When vacancy-ordered double perovskite Cs2HfBr6 [Fm-3m] is calculated with an optimally tuned hybrid (PBE-based, with a spin-orbit correction), the calculated excess of the least direct gap over the band gap, by the optimally tuned hybrid is 0.00 eV.